{"formula": "a-InGaZnO₄", "case": "O atom (bonded to 1 In, 1 Ga and 2 Zn; 3.03 Å from the defect) at an O vacancy (charge 0; the missing O was bonded to 1 In, 1 Ga and 1 Zn; nearest metals In at 1.6 Å, Ga at 1.6 Å, Zn at 2.7 Å, Zn at 3.1 Å and Ga at 3.4 Å)", "xc": "LAK on r2SCAN geometries", "remark": "such values missed their lab check; a learned potential made the glass", "C_Q(¹⁷O) [MHz]": 1.90}